Computed values

crystal, space group, theory, result
tetragonal FeAl₂Se₄, "I4̄, no. 82", r²SCAN, mn* parallel to the (001) plane 7.4 m0; me* along c 3.2 m0
rhombohedral PtBr, "R3̄m, no. 166", r²SCAN+rVV10, mn* parallel to the (001) plane 0.61 m0; me* along c 0.74 m0
monoclinic CH₂ClF, "P2₁, no. 4", r²SCAN+rVV10, effective mass of electrons along the crystallographic a axis 3.2 m0; effective mass of electrons along the ab-plane normal 4.4 m0; b-axis electron effective mass 4.9 m0
Cs6H2Br3F, C2/m, r²SCAN+rVV10, b-axis electron effective mass 0.58 m0; electron effective mass along a direction 3° from the reciprocal axis c* 0.64 m0; effective mass mn* for electrons 3° away from the a axis 0.75 m0